Computed values

HSE06+D3 predicts that cubic MoSCl (F-43m) has a magnetic moment per atom of 0.00 μB/atom.